Simulation summary

Q: What does LAK ΔSCF on r²SCAN geometries give for a Zn atom (neighbours O at 1.98, 2.04, 2.09 and 2.14 Å; nearest metal Zn at 2.90 Å; 1.67 Å from the defect) at an O vacancy (charge +2; the missing O was bonded to 2 Ga and 1 Zn; nearest metals Zn at 1.7 Å, Ga at 2.6 Å, Ga at 2.8 Å, Ga at 3.6 Å and Ga at 3.7 Å) in low-density amorphous InGaZnO4 (5.24 g/cm³) (remark: not checked against measurements; a learned potential made the glass; includes a lasting rearrangement of the glass; without the cell's charged background, about 0.2 eV higher per unit of positive charge)?
A: The core-level Zn 2p binding-energy shift (relative to its element's mean in the defect-free film) is 0.90 eV.